DFT results

formula	symmetry	case	method	remark	surface energy [J/m²]
Cu2SiSeS2	#36	(010) face	r²SCAN	-	0.35
Ba8Ga8O19	#12	(001) face	r²SCAN	perhaps lowered by a distortion	0.98
Mn5Co6Ge	Immm	(011) surface	r²SCAN	-	2.28
MnSn	#191	(20-21) face	r²SCAN	-	0.98
discandium carbide	#164	(0001) face	r²SCAN+rVV10	-	1.18
Zr5In3Si	#193	(11-22) face	r²SCAN+rVV10	-	1.84
La17Sc6SbO36	#1	(101) face	r²SCAN	may be polar	1.04
vanadium arsenide	#194	(021) face	r²SCAN+rVV10	-	1.64
PtICl	R-3m	(10-10) surface	r²SCAN+rVV10	-	0.17
SrLaNi8B2	P6/mmm	(10-10) surface, no spin	r²SCAN	-	1.74
SrAuIn2	#63	(010) face	r²SCAN	-	0.62
Dy2Ni2Cu	#71	(001) face, no spin	r²SCAN	-	1.33
ScNbNi2Sn2	#160	(0001) face, no spin	r²SCAN+rVV10	may be polar	1.85
TiIrZn	#164	(10-10) face	r²SCAN	-	1.75
hcp hafnium	-	(10-10) face	r²SCAN+rVV10	-	2.29
Ca7PdF16	#166	(10-17) face	r²SCAN	-	0.59